DFT results

[Ta(C$_{2}$H$_{3}$O$_{2}$)(OH)$_{4}$(H$_{2}$O)] in aqueous solution (octahedral, singlet, ligand bound by 1 carboxyl O; ligand, in any protonation state: acetate) was studied in B3LYP-D4/C-PCM with 12 explicit outer waters, where its d$_{av}$(Ta–O_carboxyl) equals 2.161 Å, its mean Ta–OH bond distance equals 1.925 Å, its average Ta–O$_{w}$ bond distance equals 2.293 Å, its number of H-bonds donated to outer-shell waters equals 5 and its number of hydrogen bonds donated to the solute by outer-shell water molecules equals 4.

Within B3LYP-D4/C-PCM with 12 explicit outer waters, aqueous [Ta(C2O4)(OH)4]⁻ (octahedral, singlet, ligand bound by 2 carboxyl O; ligand, in any protonation state: oxalate) is found to have a d$_{av}$(Ta–O_carboxyl) of 2.151 Å, a mean Ta–OH bond distance of 1.945 Å, a number of H-bonds donated to outer-shell waters of 4 and a number of hydrogen bonds donated to the solute by outer-shell water molecules of 7.